Simulation summary

[DFT-r2SCAN] Zn2TiO4 in I-42d, (110) surface: ionization potential = 7.8 eV
[r2SCAN+rVV10] HfMgBr₆(10-11) surface in R-3, rhombohedral: ionization potential = 7.3 eV
[r2SCAN+rVV10] SnBeK₂Te₄(110) surface in I-42m, tetragonal: ionization potential = 3.2 eV
[DFT-r2SCAN] barium magnesium tantalum oxide(11-20) surface in P6₃/mmc, hexagonal: ionization potential = 5.9 eV
[DFT-r2SCAN] SrMg2Bi2 in P-3m1, (10-11) surface: ionization potential = 3.9 eV
[DFT-r2SCAN] normal spinel dizinc stannate(110) surface: ionization potential = 6.4 eV [measured: Zn2SnO4 (Fd-3m): ionisation energy 7.94 eV]
[DFT-r2SCAN] CuAgSe₂(102) surface in P4₂/ncm, tetragonal: ionization potential = 4.8 eV
[r2SCAN+rVV10] Ni₃Hf₃Sb₄(110) surface in I-43d, cubic, spin polarization neglected: ionization potential = 4.7 eV
[r2SCAN+rVV10] tetradymite-type Sb2Te2Se in R-3m, (0001) surface: ionization potential = 5.2 eV
[r2SCAN+rVV10] GaMgAgSe₃(010) surface in Cm, monoclinic: ionization potential = 5.9 eV
[DFT-r2SCAN] Ra3Sb2O8 in R-3m, (0001) surface: ionization potential = 4.9 eV
[DFT-r2SCAN] Ca2InTaO6 in P21/c, (10-1) surface: ionization potential = 6.0 eV
[r2SCAN+rVV10] CuKSe₄(001) surface in P2₁2₁2₁, orthorhombic: ionization potential = 4.3 eV
[DFT-r2SCAN] ZrBaGe₃O₉(11-20) surface in P-6c2, hexagonal: ionization potential = 7.0 eV
[r2SCAN+D4] Sb₃Se₄(201) surface in C2/m, monoclinic: ionization potential = 4.9 eV
[r2SCAN+rVV10] SmSb₃Se₆(001) surface in P2₁/m, monoclinic (remark: 4f levels left out): ionization potential = 5.6 eV